formula & symmetry & system & functional & surface energy γ [J m⁻²] \\
\hline
Fe6GaSi & P4/mmm & (101) surface, ending in half a plane of Fe over 2 Fe and GaSi & DFT (r2SCAN) & 2.34 \\
Sc$_6$PTe$_3$Se$_2$ & #12 & (0 1 0) face, top layer TeSe, then 2 Sc & DFT (r2SCAN) & 0.73 \\
Mg$_2$VRh$_5$B$_2$ & #127 & (1 1 0) face, top layer a half-occupied layer of V, then MgRh$_2$ & DFT (r2SCAN) & 2.25 \\
Y$_3$In$_5$ & #63 & (1 1 0) face, top layer In, then In and 2 Y & DFT (r2SCAN) & 0.96 \\